Relaxed structures from a DFT study of interstitial Zn in ScAl7N8 (Cm)

They can include metastable forms and reference structures, such as a clean host or a free molecule. Learned potentials proposed many of the starting structures, and made any amorphous part.

A periodic cell (Al28N32Sc4Zn, charge +2), relaxed in HSE06:
65
Lattice="-5.0116 6.3218 5.4805 5.0116 6.3218 -5.4805 -5.0257 6.3218 -5.484" pbc="T T T"
Al -0.067 11.114 -8.126
N -0.613 9.482 -7.395
Al -2.507 9.482 -7.286
Al -2.451 12.684 -7.281
N -0.538 12.683 -7.272
N 1.999 6.359 -5.477
N -3.037 9.482 -5.453
Sc 0.008 9.482 -5.453
N 2.07 9.482 -5.482
Sc -5.01 12.686 -5.466
N -2.936 12.662 -5.472
Sc -5.01 18.922 -5.466
Al 0.077 6.361 -5.446
Al -4.987 9.482 -5.444
N -2.557 15.804 -5.412
Al -2.464 7.884 -4.562
Al -2.464 11.08 -4.562
N -0.585 7.815 -4.497
Al 2.565 7.936 -4.529
N -5.595 7.965 -4.52
N -5.595 10.999 -4.52
N -0.585 11.149 -4.497
Al -2.244 14.104 -4.537
N -5.664 14.356 -4.456
N -5.664 17.252 -4.456
Zn -4.055 15.801 -4.198
N -3.105 4.693 -2.785
Al -4.996 7.91 -2.765
N -3.107 7.866 -2.769
Al -4.996 11.054 -2.764
N -3.107 11.098 -2.769
N -3.105 14.272 -2.785
Al 0.069 4.769 -2.665
N 1.963 4.77 -2.658
Al 0.016 7.884 -2.735
N 1.935 7.91 -2.709
Al 0.016 11.08 -2.736
Al -5.08 14.171 -2.644
N -5.571 9.482 -1.972
Al -2.592 9.482 -2.007
N -0.63 6.328 -1.905
N -0.656 9.482 -1.908
Al -2.51 12.649 -1.85
N -0.63 12.636 -1.906
Al -2.411 3.16 -1.799
N -0.51 3.16 -1.816
Al -2.509 6.315 -1.85
Al -7.47 9.482 -1.84
Al -7.462 12.602 -1.8
N -5.549 12.603 -1.792
Al -0.961 9.482 -0.106
Al -4.935 6.281 0.034
N -3.012 6.283 0.003
Sc -5.08 9.482 -0.007
N -2.87 9.482 -0.032
N -7.948 12.624 0.009
Al -7.257 11.181 0.944
Al -2.446 4.706 0.952
N -5.409 7.769 1.026
Al -2.596 7.827 1.011
Al -2.596 11.137 1.011
N -5.409 11.195 1.026
N -3.077 4.733 2.771
Al -4.943 7.873 2.815
N -3.048 7.872 2.823

A periodic cell (Al28N32Sc4Zn, charge +1, net moment 1 μB), relaxed in HSE06 with forces of up to 0.14 eV/Å left:
65
Lattice="-5.0116 6.3218 5.4805 5.0116 6.3218 -5.4805 -5.0257 6.3218 -5.484" pbc="T T T"
Al 0.078 11.085 -8.282
N -0.4 9.471 -7.519
Al -2.22 9.563 -7.491
Al 2.414 9.463 -7.434
Al -2.428 12.615 -7.295
N -0.518 12.615 -7.311
Al -2.513 15.786 -7.303
Zn -3.919 8.536 -6.18
N -2.922 6.349 -5.469
Sc 4.95 6.344 -5.476
N -2.407 9.46 -5.527
Sc -0.091 9.457 -5.495
N 2.114 9.46 -5.49
Sc -5.015 12.551 -5.471
N -2.939 12.578 -5.482
Al -4.998 15.774 -5.46
N -3.046 15.786 -5.46
Al -2.475 14.173 -4.58
Al -2.253 7.811 -4.454
Al 2.322 7.774 -4.457
N -5.761 10.971 -4.461
Al -2.352 11.068 -4.535
N -0.457 11.163 -4.471
N -5.605 14.254 -4.535
N -5.609 17.27 -4.526
N -0.391 7.734 -4.449
N -5.847 7.898 -4.394
N -3.066 4.761 -2.771
N -3.071 7.895 -2.753
Al -5.005 10.997 -2.761
N -3.09 11.003 -2.779
Al -4.95 14.17 -2.798
N -3.074 14.167 -2.78
Al 0.017 4.735 -2.738
N 1.961 4.738 -2.748
Al -5.01 7.902 -2.742
Al 0.024 11.053 -2.688
Al 0.041 7.846 -2.648
N 1.907 7.858 -2.628
N -0.659 3.155 -1.868
N -0.631 6.277 -1.901
N -5.641 9.459 -1.93
Al -2.535 12.589 -1.874
N -0.666 12.601 -1.937
Al -2.509 6.311 -1.835
Al -2.45 9.461 -1.84
N -0.542 9.454 -1.82
Al -7.429 12.627 -1.814
N -5.529 12.616 -1.843
Al -4.984 6.324 0.006
N -3.064 6.348 0.006
Sc -5.016 9.458 -0.009
N -2.955 9.458 -0.017
Al -4.969 12.567 0
N -3.059 12.566 -0.028
Al -0.95 3.115 0.076
Al -2.457 7.91 0.917
Al -2.46 11.018 0.904
Al -7.472 11.062 0.917
Al -2.628 4.815 1.011
N -5.612 7.796 0.956
N -5.595 11.115 0.979
Al -5.075 7.831 2.711
N -3.097 4.755 2.826
N -3.059 7.931 2.787

A periodic cell (Al28N32Sc4Zn), relaxed in HSE06:
65
Lattice="-5.0116 6.3218 5.4805 5.0116 6.3218 -5.4805 -5.0257 6.3218 -5.484" pbc="T T T"
Al 0.057 11.103 -8.301
N -0.387 9.473 -7.55
Al 2.377 9.483 -7.457
Al -2.212 9.56 -7.504
Al -2.432 12.617 -7.287
N -0.522 12.61 -7.276
Al -2.512 15.784 -7.294
Zn -3.848 8.584 -6.073
N -2.873 6.339 -5.473
N 2.108 9.441 -5.506
N -2.284 9.477 -5.533
Sc -0.083 9.472 -5.509
Sc -5.02 12.517 -5.477
N -2.939 12.57 -5.472
Al -4.997 15.786 -5.46
N -3.042 15.782 -5.451
N -5.597 14.242 -4.562
Al -2.463 14.166 -4.567
N -5.605 17.293 -4.55
Al -2.22 7.804 -4.451
N -5.745 10.909 -4.485
Al -2.319 11.069 -4.532
N -0.43 11.172 -4.45
N -0.351 7.735 -4.446
Al 2.24 7.764 -4.437
N -5.982 7.825 -4.304
Al -0.011 4.736 -2.754
N 1.957 4.743 -2.753
N -3.102 4.792 -2.791
N -3.078 7.898 -2.76
Al -5.006 10.98 -2.779
N -3.087 11.001 -2.786
Al -4.956 14.165 -2.819
N -3.091 14.159 -2.786
Al -5.041 7.892 -2.734
Al 0.034 11.075 -2.67
Al 0.025 7.855 -2.627
N 1.871 7.861 -2.581
N -0.768 3.21 -1.97
N -0.647 6.283 -1.907
N -5.636 9.458 -1.91
N -5.532 12.61 -1.873
Al -2.535 12.594 -1.873
N -0.669 12.616 -1.92
Al -2.522 6.31 -1.838
Al -2.457 9.466 -1.842
N -0.553 9.469 -1.818
Al -7.43 12.634 -1.825
Sc -0.044 0.115 0.02
Al -0.896 2.999 0.032
Al -4.966 6.329 0.035
N -3.047 6.331 0.008
Sc -5.014 9.452 0.013
N -2.951 9.454 -0.017
Al -4.986 12.562 -0.027
N -3.092 12.555 -0.045
Al -2.449 7.902 0.913
Al -2.453 11.033 0.891
Al -7.471 11.063 0.914
Al -2.601 4.768 0.992
N -5.597 7.792 0.988
N -5.596 11.124 0.96
N -3.085 4.748 2.82
Al -5.064 7.889 2.784
N -3.032 7.935 2.767

A periodic cell (Al28N32Sc4Zn, charge -1, net moment 1 μB), relaxed in HSE06:
65
Lattice="-5.0116 6.3218 5.4805 5.0116 6.3218 -5.4805 -5.0257 6.3218 -5.484" pbc="T T T"
Al 0.055 11.076 -8.335
N -0.399 9.443 -7.612
Al -2.248 9.443 -7.501
Al 2.386 9.443 -7.471
Al -2.421 12.587 -7.31
N -0.518 12.601 -7.329
Al -2.517 15.765 -7.296
Zn -3.935 9.441 -5.578
N -2.109 9.442 -5.571
Sc -4.958 6.535 -5.468
Sc -0.063 9.444 -5.546
N 2.066 9.443 -5.516
Sc -4.958 12.352 -5.468
N -2.833 12.593 -5.484
Al -4.989 15.765 -5.474
N -3.038 15.765 -5.455
Al -2.247 7.799 -4.551
Al -2.248 11.087 -4.552
N -5.556 14.189 -4.613
Al -2.446 14.174 -4.571
N -5.556 17.341 -4.613
N -0.337 7.708 -4.441
Al 2.194 7.734 -4.45
N -0.339 11.178 -4.441
N -6.022 7.836 -4.344
N -6.02 11.049 -4.345
Al -4.956 14.132 -2.855
N 1.985 4.691 -2.767
N -3.094 4.756 -2.797
Al -5.041 7.894 -2.778
N -3.07 7.88 -2.804
Al -5.041 10.991 -2.777
N -3.07 11.006 -2.805
N -3.094 14.13 -2.797
Al 0.009 4.674 -2.714
Al 0.01 7.815 -2.621
N 1.864 7.836 -2.585
Al 0.01 11.071 -2.621
N -0.767 3.121 -1.957
N -0.643 6.234 -1.887
Al -2.521 6.289 -1.859
N -5.628 9.443 -1.916
Al -2.459 9.443 -1.869
Al -2.52 12.596 -1.859
N -0.642 12.652 -1.887
N -0.565 9.443 -1.829
Al -7.432 12.621 -1.83
N -5.53 12.607 -1.849
N -3.113 6.361 -0.052
N -3.113 12.525 -0.052
Al -5.003 6.353 -0.009
Sc -4.974 9.443 0.006
N -2.913 9.443 -0.032
Al -5.003 12.533 -0.01
N -7.844 12.615 -0.004
Al -1.041 3.12 0.139
Al -2.411 7.859 0.872
Al -7.458 11.035 0.909
Al -2.411 11.027 0.872
Al -2.815 4.831 1.031
N -5.583 7.805 0.987
N -5.583 11.081 0.986
N -3.027 7.874 2.714
Al -5.002 7.89 2.767
N -3.147 4.728 2.895

A periodic cell (Al28N32Sc4Zn, charge -2), relaxed in HSE06 with forces of up to 0.13 eV/Å left:
65
Lattice="-5.0116 6.3218 5.4805 5.0116 6.3218 -5.4805 -5.0257 6.3218 -5.484" pbc="T T T"
Al 0.002 11.058 -8.237
N -0.595 9.504 -7.379
Al -2.506 9.506 -7.282
Al -2.394 12.674 -7.312
N -0.491 12.676 -7.323
Zn -3.957 15.846 -5.647
N -2.775 6.377 -5.49
Al 0.002 6.405 -5.476
N 1.901 6.418 -5.526
Al -4.961 9.505 -5.461
Sc 0.076 9.508 -5.456
N 2.136 9.505 -5.499
N -2.779 12.643 -5.488
Al 0.001 12.604 -5.478
Sc -4.909 12.986 -5.459
Sc -4.903 18.667 -5.461
N -3.008 9.508 -5.44
N -5.515 7.919 -4.613
Al -2.408 7.925 -4.556
Al 2.644 7.906 -4.613
N -5.513 11.092 -4.615
Al -2.41 11.091 -4.555
Al -2.312 14.213 -4.598
N -0.533 7.87 -4.481
N -0.536 11.143 -4.479
N -6.061 14.175 -4.275
N -6.046 17.459 -4.28
Al -4.919 7.875 -2.857
Al -4.92 11.136 -2.857
N -3.048 4.75 -2.785
N -3.055 7.882 -2.779
N 2.026 7.925 -2.781
N -3.056 11.129 -2.778
Al -5.01 14.272 -2.758
N -3.046 14.259 -2.784
Al 0.057 7.947 -2.701
Al 0.06 11.062 -2.695
Al 0.003 4.812 -2.61
N 1.857 4.785 -2.568
N -5.38 9.505 -2.148
Al -7.225 9.506 -2.043
Al -2.545 9.505 -1.954
N -0.693 9.503 -1.983
Al -2.439 3.184 -1.86
N -0.62 6.399 -1.87
N -0.621 12.612 -1.869
N -0.553 3.184 -1.811
Al -2.495 6.341 -1.848
Al -7.402 12.661 -1.832
N -5.498 12.655 -1.84
Al -2.494 12.668 -1.846
N -3.114 6.267 -0.051
N -7.106 9.498 -0.149
Sc -5.083 9.507 -0.069
N -2.919 9.503 -0.013
Al -1.02 9.492 0.311
Al -2.366 4.784 0.865
Al -7.323 11.125 0.879
Al -2.849 7.787 1.049
Al -2.83 11.219 1.046
N -5.349 7.781 1.052
N -5.362 11.23 1.051
N -2.981 4.766 2.696
Al -5.009 7.877 2.874
N -3.157 7.906 2.918

A periodic cell (Al28N32Sc4Zn, charge -3, net moment 1 μB), relaxed in HSE06:
65
Lattice="-5.0116 6.3218 5.4805 5.0116 6.3218 -5.4805 -5.0257 6.3218 -5.484" pbc="T T T"
Al 0.033 11.086 -8.348
N -0.431 9.444 -7.631
Al 2.334 9.443 -7.475
Al -2.318 9.444 -7.443
N -0.499 12.637 -7.369
Al -2.394 12.615 -7.334
Al -2.512 15.764 -7.308
N -2.081 9.438 -5.55
Sc -4.899 6.625 -5.463
Sc -0.104 9.444 -5.549
N 2.023 9.446 -5.536
Sc -4.895 12.261 -5.465
N -2.747 12.636 -5.502
Al -4.972 15.766 -5.47
N -3.019 15.765 -5.452
Zn -3.939 9.442 -5.429
Al -2.313 7.812 -4.557
Al -2.309 11.074 -4.563
N -5.533 14.173 -4.637
Al -2.422 14.188 -4.558
N -5.532 17.358 -4.637
Al 2.101 7.733 -4.461
N -0.319 7.693 -4.434
N -0.334 11.194 -4.435
Al -4.987 7.952 -2.887
Al -4.993 10.94 -2.873
Al -4.979 14.125 -2.868
N 2.014 4.714 -2.788
N -3.113 4.764 -2.8
N -3.115 14.122 -2.801
Al 0.039 4.643 -2.666
N -2.992 7.865 -2.735
N -3.003 11.019 -2.743
Al -0.014 7.799 -2.605
N 1.839 7.846 -2.575
Al -0.012 11.088 -2.609
N -0.841 3.119 -1.971
N -0.631 6.208 -1.866
N -5.62 9.443 -1.939
Al -7.409 12.596 -1.852
N -5.514 12.573 -1.887
N -0.632 12.675 -1.867
Al -2.508 6.275 -1.829
Al -2.423 9.444 -1.844
N -0.543 9.445 -1.816
Al -2.51 12.609 -1.833
N -3.153 6.371 -0.054
N -3.156 12.511 -0.06
Al -5.045 6.372 -0.02
Sc -4.949 9.443 -0.013
N -2.889 9.443 -0.014
Al -5.047 12.513 -0.019
N -7.758 12.573 -0.019
Al -1.065 3.117 0.114
Al -2.388 7.841 0.863
Al -7.433 11.02 0.923
Al -2.389 11.047 0.862
Al -2.893 4.83 1.019
N -5.559 7.835 1.012
N -5.56 11.05 1.014
N -1.1 1.492 1.115
N -1.085 4.744 1.118
N -3 7.851 2.694
Al -4.976 7.918 2.811
N -3.17 4.719 2.901

A periodic cell (Al28N32Sc4Zn, charge -4), relaxed in HSE06:
65
Lattice="-5.0116 6.3218 5.4805 5.0116 6.3218 -5.4805 -5.0257 6.3218 -5.484" pbc="T T T"
Al 0.096 11.08 -8.334
Al -2.239 9.414 -7.727
N -0.377 9.462 -7.639
Al 2.403 9.421 -7.308
Al -2.399 12.572 -7.307
N -0.5 12.606 -7.341
N -4.031 10.695 -5.955
Zn -3.098 9.053 -5.7
Sc -4.828 6.581 -5.488
Sc -0.364 9.401 -5.522
N 1.91 9.445 -5.473
Sc -4.873 12.408 -5.466
Al -0.025 12.639 -5.461
N -2.732 12.779 -5.484
Al -4.952 15.795 -5.474
N -3.003 15.766 -5.433
Al -2.498 11.086 -4.638
N -5.535 14.243 -4.599
N -5.487 17.383 -4.633
Al 2.371 7.88 -4.513
N -0.519 11.162 -4.47
Al -2.364 14.239 -4.517
N -0.42 7.664 -4.399
N -5.834 7.98 -4.395
Al -2.294 7.596 -4.314
N -5.924 11.002 -4.294
N 2.105 4.738 -2.915
N -3.114 11.061 -2.753
Al -4.929 14.153 -2.839
N -3.068 14.155 -2.769
N -3.049 4.704 -2.738
Al -5.01 7.907 -2.733
Al -5.046 11.022 -2.705
Al 0.011 11.071 -2.693
N -3.086 7.773 -2.597
Al 0.07 7.813 -2.64
N 1.938 7.855 -2.644
Al 0.199 4.627 -2.444
N -0.758 3.053 -1.894
N -0.618 6.27 -1.874
Al -2.425 9.447 -1.947
Al -2.48 12.625 -1.861
N -0.598 12.636 -1.889
Al -2.481 6.207 -1.771
N -0.518 9.446 -1.848
Al -7.509 9.46 -1.793
N -5.613 9.453 -1.849
N -5.52 12.639 -1.791
Al -7.425 12.688 -1.782
N -2.826 9.468 -0.09
N -3.108 6.255 -0.016
N -3.049 12.612 -0.048
Al -0.383 3.229 0.053
Sc -4.877 9.455 0.054
N -7.781 12.433 0.074
Al -4.962 12.529 0.071
Al -2.373 7.811 0.769
Al -2.335 11.082 0.799
Al -2.699 4.704 1.016
N -5.507 7.83 1.021
Al -7.35 10.94 1.003
N -5.473 11.04 1.102
N -2.988 7.797 2.512
Al -4.913 7.892 2.808
N -3.134 4.736 2.883

A periodic cell (Al28N32Sc4Zn, charge -2, net moment 2 μB), relaxed in HSE06:
65
Lattice="-5.0116 6.3218 5.4805 5.0116 6.3218 -5.4805 -5.0257 6.3218 -5.484" pbc="T T T"
Al 0.018 11.021 -8.3
N -0.591 9.505 -7.395
Al -2.489 9.505 -7.288
N -0.492 12.644 -7.337
Al -2.389 12.676 -7.309
N -2.78 6.329 -5.473
Al 0.019 6.428 -5.488
N 1.905 6.426 -5.529
Al -4.958 9.505 -5.468
Sc 0.063 9.505 -5.469
N 2.127 9.505 -5.498
Al 0.02 12.582 -5.487
N -2.781 12.682 -5.473
Sc -4.911 12.95 -5.463
Zn -3.905 15.831 -5.514
Sc -4.91 18.703 -5.463
N -3.006 9.505 -5.443
N -5.523 7.921 -4.625
Al -2.418 7.913 -4.551
Al 2.632 7.911 -4.61
N -5.523 11.09 -4.625
Al -2.418 11.097 -4.551
N -0.544 7.877 -4.472
N -0.543 11.133 -4.471
Al -2.226 14.194 -4.515
N -6.031 14.216 -4.36
N -6.034 17.44 -4.359
Al -4.966 7.867 -2.852
Al -4.966 11.143 -2.852
N -3.013 4.757 -2.757
N -3.104 7.86 -2.793
N 2.027 7.913 -2.784
N -3.104 11.15 -2.793
Al -4.993 14.311 -2.819
N -3.014 14.254 -2.758
Al 0.046 7.976 -2.674
Al 0.046 11.034 -2.673
Al 0.03 4.821 -2.605
N 1.883 4.785 -2.57
N -5.43 9.505 -2.128
Al -7.312 9.505 -1.96
Al -2.661 9.505 -1.995
N -0.832 9.504 -1.985
N -0.618 6.403 -1.872
N -0.618 12.608 -1.872
N -5.504 12.688 -1.857
Al -2.421 3.183 -1.847
N -0.531 3.183 -1.819
Al -2.496 6.348 -1.837
Al -7.4 12.656 -1.829
Al -2.496 12.662 -1.838
Sc -5.07 9.505 -0.058
N -3.106 6.263 -0.048
N -7.076 9.505 -0.019
N -2.946 9.505 -0.033
Al -1.027 9.507 0.1
Al -2.379 4.777 0.871
Al -2.824 7.799 1.033
Al -7.237 11.139 0.966
Al -2.827 11.213 1.034
N -5.31 7.756 1.052
N -5.309 11.254 1.052
N -2.985 4.776 2.696
Al -4.981 7.867 2.875
N -3.128 7.903 2.91

A periodic cell (Al28N32Sc4Zn, charge -2), relaxed in HSE06 with forces of up to 0.13 eV/Å left:
65
Lattice="-5.0116 6.3218 5.4805 5.0116 6.3218 -5.4805 -5.0257 6.3218 -5.484" pbc="T T T"
Al -0.006 11.048 -8.257
N -0.597 9.505 -7.382
Al -2.503 9.505 -7.283
Al -2.393 12.675 -7.312
N -0.492 12.662 -7.328
Zn -3.919 15.828 -5.578
N -2.762 6.374 -5.49
Al 0.004 6.416 -5.473
N 1.898 6.42 -5.526
Al -4.968 9.505 -5.457
Sc 0.076 9.505 -5.463
N 2.133 9.505 -5.499
N -2.762 12.637 -5.49
Al 0.004 12.595 -5.472
Sc -4.896 12.984 -5.454
Sc -4.896 18.669 -5.454
N -3.013 9.505 -5.44
N -5.521 7.919 -4.608
Al -2.41 7.924 -4.558
Al 2.64 7.906 -4.613
N -5.521 11.091 -4.608
Al -2.41 11.087 -4.558
Al -2.292 14.202 -4.59
N -0.535 7.881 -4.465
N -0.535 11.129 -4.465
N -6.039 14.211 -4.313
N -6.039 17.444 -4.313
Al -4.931 7.867 -2.855
Al -4.931 11.144 -2.855
N -3.047 4.752 -2.782
N -3.069 7.873 -2.789
N 2.022 7.934 -2.774
N -3.069 11.138 -2.789
Al -5.017 14.285 -2.777
N -3.047 14.259 -2.782
Al 0.046 7.959 -2.677
Al 0.046 11.051 -2.677
Al 0.012 4.817 -2.609
N 1.867 4.785 -2.572
N -5.376 9.505 -2.139
Al -7.227 9.505 -2.025
Al -2.61 9.505 -1.972
Al -2.436 3.183 -1.862
N -0.62 6.399 -1.862
N -0.752 9.505 -1.933
N -0.62 12.611 -1.862
N -0.545 3.183 -1.814
Al -2.496 6.343 -1.844
Al -7.405 12.657 -1.831
N -5.504 12.671 -1.848
Al -2.496 12.668 -1.844
N -7.083 9.505 -0.13
Sc -5.075 9.505 -0.054
N -3.113 6.269 -0.046
N -2.933 9.505 -0.029
Al -1.015 9.505 0.173
Al -2.372 4.782 0.867
Al -7.303 11.13 0.891
Al -2.823 7.8 1.04
Al -2.824 11.21 1.04
N -5.352 7.769 1.054
N -5.351 11.241 1.054
N -2.989 4.755 2.706
Al -5 7.872 2.872
N -3.144 7.904 2.908

A periodic cell (Al28N32Sc4Zn, charge +2), relaxed in DD-RSH-CAM with forces of up to 0.11 eV/Å left:
65
Lattice="-5.0116 6.3218 5.4805 5.0116 6.3218 -5.4805 -5.0257 6.3218 -5.484" pbc="T T T"
Al -0.072 11.116 -8.128
N -0.614 9.482 -7.4
Al -2.508 9.482 -7.288
Al -2.449 12.684 -7.28
N -0.538 12.682 -7.273
N 1.998 6.36 -5.476
N -3.035 9.482 -5.454
Sc 0.01 9.482 -5.456
N 2.072 9.482 -5.483
Sc -5.009 12.685 -5.467
N -2.934 12.662 -5.471
Sc -5.009 18.922 -5.467
Al 0.076 6.361 -5.443
Al -4.988 9.482 -5.443
N -2.549 15.804 -5.409
Al -2.461 7.883 -4.562
Al -2.461 11.081 -4.562
N -0.584 7.817 -4.496
Al 2.567 7.938 -4.528
N -5.595 7.966 -4.519
N -5.596 10.999 -4.518
N -0.584 11.147 -4.497
Al -2.242 14.104 -4.539
N -5.665 14.357 -4.459
N -5.665 17.251 -4.46
Zn -4.054 15.802 -4.185
N -3.107 4.692 -2.787
Al -4.995 7.912 -2.766
N -3.107 7.868 -2.77
Al -4.995 11.052 -2.765
N -3.108 11.096 -2.77
N -3.108 14.272 -2.787
Al 0.068 4.772 -2.668
N 1.962 4.771 -2.659
Al 0.015 7.885 -2.735
N 1.935 7.911 -2.708
Al 0.015 11.079 -2.736
Al -5.084 14.17 -2.646
N -5.569 9.482 -1.974
Al -2.59 9.482 -2.008
Al -2.509 6.316 -1.851
N -0.631 6.328 -1.907
N -0.66 9.482 -1.903
Al -2.51 12.648 -1.851
N -0.631 12.636 -1.907
Al -2.408 3.16 -1.799
N -0.51 3.16 -1.818
Al -7.466 9.482 -1.837
Al -7.461 12.602 -1.799
N -5.55 12.604 -1.793
Al -0.972 9.482 -0.102
Al -4.935 6.281 0.037
N -3.014 6.282 0.004
Sc -5.084 9.483 -0.005
N -2.87 9.482 -0.028
N -7.946 12.624 0.01
Al -7.254 11.181 0.942
Al -2.445 4.704 0.952
N -5.411 7.766 1.025
Al -2.593 7.824 1.012
Al -2.593 11.141 1.012
N -5.412 11.199 1.026
N -3.077 4.732 2.773
Al -4.943 7.87 2.812
N -3.049 7.871 2.822

A periodic cell (Al28N32Sc4Zn, charge +1, net moment 1 μB), relaxed in DD-RSH-CAM with forces of up to 0.16 eV/Å left:
65
Lattice="-5.0116 6.3218 5.4805 5.0116 6.3218 -5.4805 -5.0257 6.3218 -5.484" pbc="T T T"
Al 0.079 11.083 -8.283
N -0.399 9.472 -7.521
Al -2.214 9.565 -7.491
Al 2.417 9.463 -7.436
Al -2.427 12.615 -7.293
N -0.518 12.614 -7.311
Al -2.515 15.785 -7.304
Zn -3.916 8.541 -6.187
Sc 4.948 6.344 -5.475
N -2.924 6.352 -5.469
N -2.393 9.459 -5.528
Sc -0.094 9.457 -5.495
N 2.115 9.46 -5.488
Sc -5.016 12.55 -5.471
N -2.939 12.577 -5.481
Al -4.999 15.775 -5.458
N -3.045 15.786 -5.46
Al -2.473 14.171 -4.58
Al -2.251 7.811 -4.454
Al 2.326 7.771 -4.453
N -5.766 10.969 -4.461
Al -2.347 11.066 -4.538
N -0.456 11.166 -4.471
N -5.604 14.255 -4.533
N -5.61 17.271 -4.525
N -0.393 7.732 -4.448
N -5.85 7.899 -4.394
N -3.068 4.761 -2.772
N -3.071 7.895 -2.754
Al -5.008 10.994 -2.763
N -3.091 11.003 -2.781
Al -4.949 14.173 -2.798
N -3.075 14.168 -2.78
Al 0.014 4.736 -2.738
N 1.962 4.737 -2.747
Al 0.042 7.843 -2.65
Al -5.014 7.903 -2.744
Al 0.024 11.056 -2.691
N 1.905 7.856 -2.627
N -0.661 3.155 -1.865
N -0.633 6.277 -1.902
N -5.643 9.459 -1.931
Al -2.536 12.588 -1.875
N -0.669 12.6 -1.937
Al -2.51 6.311 -1.836
Al -2.448 9.461 -1.841
N -0.541 9.454 -1.821
Al -7.427 12.627 -1.813
N -5.528 12.616 -1.842
Al -4.983 6.325 0.008
N -3.064 6.349 0.007
Sc -5.016 9.458 -0.01
N -2.954 9.457 -0.017
Al -4.968 12.567 0.004
N -3.058 12.564 -0.026
Al -0.962 3.114 0.08
Al -2.455 7.912 0.917
Al -2.459 11.015 0.905
Al -7.47 11.065 0.918
Al -2.627 4.818 1.013
N -5.612 7.795 0.956
N -5.595 11.115 0.98
Al -5.08 7.827 2.708
N -3.099 4.756 2.826
N -3.06 7.934 2.789

A periodic cell (Al28N32Sc4Zn), relaxed in DD-RSH-CAM with forces of up to 0.11 eV/Å left:
65
Lattice="-5.0116 6.3218 5.4805 5.0116 6.3218 -5.4805 -5.0257 6.3218 -5.484" pbc="T T T"
Al 0.059 11.1 -8.302
N -0.384 9.475 -7.552
Al 2.383 9.483 -7.461
Al -2.203 9.562 -7.506
Al -2.431 12.616 -7.286
N -0.523 12.609 -7.276
Al -2.515 15.784 -7.294
Zn -3.843 8.594 -6.083
N -2.876 6.343 -5.473
N 2.113 9.44 -5.504
N -2.269 9.476 -5.536
Sc -0.083 9.471 -5.508
Sc -5.022 12.517 -5.477
N -2.939 12.568 -5.472
Al -4.999 15.786 -5.458
N -3.043 15.783 -5.451
N -5.597 14.244 -4.559
Al -2.463 14.164 -4.568
Al -2.217 7.805 -4.45
N -5.751 10.911 -4.483
Al -2.315 11.066 -4.535
N -0.429 11.174 -4.45
N -5.606 17.295 -4.55
N -0.354 7.733 -4.444
Al 2.244 7.76 -4.432
N -5.986 7.823 -4.302
Al -0.015 4.736 -2.755
N 1.958 4.741 -2.753
N -3.103 4.792 -2.792
N -3.077 7.898 -2.76
Al -5.009 10.977 -2.779
N -3.088 11 -2.788
Al -4.954 14.168 -2.819
N -3.092 14.159 -2.787
Al -5.045 7.893 -2.734
Al 0.033 11.076 -2.673
Al 0.025 7.852 -2.629
N 1.868 7.859 -2.58
N -0.769 3.207 -1.97
N -0.648 6.283 -1.907
N -5.64 9.457 -1.911
N -5.531 12.611 -1.871
Al -2.537 12.592 -1.874
N -0.672 12.615 -1.921
Al -2.523 6.309 -1.839
Al -2.454 9.465 -1.843
N -0.551 9.468 -1.819
Al -7.427 12.634 -1.823
Sc -0.047 0.116 0.021
Al -0.903 3 0.04
Al -4.966 6.328 0.036
N -3.047 6.333 0.008
Sc -5.014 9.453 0.011
N -2.95 9.454 -0.018
Al -4.983 12.563 -0.022
N -3.092 12.553 -0.044
Al -2.447 7.904 0.914
Al -2.453 11.031 0.891
Al -7.469 11.066 0.914
Al -2.6 4.771 0.995
N -5.599 7.792 0.984
N -5.596 11.125 0.959
N -3.088 4.75 2.821
Al -5.072 7.885 2.777
N -3.033 7.938 2.771

A periodic cell (Al28N32Sc4Zn, charge -1, net moment 1 μB), relaxed in DD-RSH-CAM:
65
Lattice="-5.0116 6.3218 5.4805 5.0116 6.3218 -5.4805 -5.0257 6.3218 -5.484" pbc="T T T"
Al 0.056 11.072 -8.333
N -0.397 9.443 -7.609
Al -2.24 9.443 -7.501
Al 2.389 9.443 -7.475
Al -2.419 12.587 -7.307
N -0.518 12.601 -7.328
Al -2.522 15.765 -7.295
Zn -3.937 9.442 -5.599
N -2.106 9.442 -5.569
Sc -4.961 6.528 -5.468
Sc -0.063 9.444 -5.541
N 2.068 9.444 -5.513
Sc -4.961 12.359 -5.469
N -2.834 12.595 -5.483
Al -4.991 15.765 -5.472
N -3.037 15.765 -5.454
Al -2.245 7.797 -4.553
Al -2.246 11.088 -4.554
N -5.558 14.193 -4.608
Al -2.443 14.173 -4.57
N -5.558 17.337 -4.608
N -0.34 7.705 -4.443
Al 2.202 7.729 -4.446
N -0.342 11.181 -4.443
N -6.021 7.838 -4.346
N -6.019 11.046 -4.347
Al -4.955 14.136 -2.853
N 1.986 4.69 -2.766
N -3.097 4.755 -2.797
Al -5.046 7.896 -2.778
N -3.071 7.88 -2.804
Al -5.046 10.99 -2.778
N -3.071 11.006 -2.805
N -3.096 14.13 -2.797
Al 0.005 4.677 -2.714
Al 0.011 7.813 -2.626
N 1.862 7.834 -2.586
Al 0.011 11.073 -2.626
N -0.772 3.121 -1.96
N -0.645 6.237 -1.889
Al -2.522 6.29 -1.86
N -5.633 9.443 -1.917
Al -2.454 9.443 -1.871
Al -2.522 12.596 -1.86
N -0.645 12.648 -1.889
N -0.562 9.443 -1.83
Al -7.431 12.622 -1.827
N -5.53 12.606 -1.848
N -3.112 12.524 -0.05
Al -4.999 6.353 -0.006
N -3.111 6.361 -0.05
Sc -4.975 9.443 0.005
N -2.913 9.443 -0.035
Al -4.999 12.533 -0.007
N -7.845 12.613 -0.002
Al -1.051 3.12 0.142
Al -2.411 7.863 0.873
Al -7.455 11.035 0.911
Al -2.412 11.023 0.873
Al -2.807 4.836 1.035
N -5.582 7.804 0.987
N -5.582 11.082 0.986
N -3.025 7.875 2.714
Al -5.006 7.887 2.767
N -3.149 4.73 2.894
